Simulation summary

Task: estimate the HSE06 result for Be$_{2}$SeS (space group P3m1).
Answer: complexity factor of the holes in HSE06 1.1, hole mass in HSE06, in the lightest direction 0.41 mₑ, hole mass in HSE06, in the heaviest direction 1.66 mₑ, least vertical distance from the holes' band to the next, near its edge, in HSE06 0.20 eV, assured complexity factor of the holes in HSE06 1.1 and assured density-of-states mass of the holes in HSE06 0.59 mₑ

Q: What does HSE06 give for MgZnAl$_{2}$GeTe$_{3}$ (space group Pmm2)?
A: The complexity factor of the holes in HSE06 is 1.0, the hole mass in HSE06, in the lightest direction is 0.63 mₑ, the hole mass in HSE06, in the heaviest direction is 1.41 mₑ, the least vertical distance from the holes' band to the next, near its edge, in HSE06 is 0.06 eV, the assured complexity factor of the holes in HSE06 is 1.0 and the assured density-of-states mass of the holes in HSE06 is 0.75 mₑ.

Task: estimate the HSE06 result for SrMgSbF (space group R-3m).
Answer: complexity factor of the holes in HSE06 2.5, hole mass in HSE06, in the lightest direction 0.31 mₑ, hole mass in HSE06, in the heaviest direction 36.56 mₑ, least vertical distance from the holes' band to the next, near its edge, in HSE06 0.35 eV, assured complexity factor of the holes in HSE06 2.5 and assured density-of-states mass of the holes in HSE06 0.87 mₑ

Q: What does HSE06 give for ZnAl$_{2}$GeN$_{4}$ (space group Pmn2$_{1}$)?
A: The complexity factor of the holes in HSE06 is 1.9, the hole mass in HSE06, in the lightest direction is 0.81 mₑ, the hole mass in HSE06, in the heaviest direction is 6.12 mₑ, the least vertical distance from the holes' band to the next, near its edge, in HSE06 is 0.04 eV, the assured complexity factor of the holes in HSE06 is 1.9 and the assured density-of-states mass of the holes in HSE06 is 2.59 mₑ.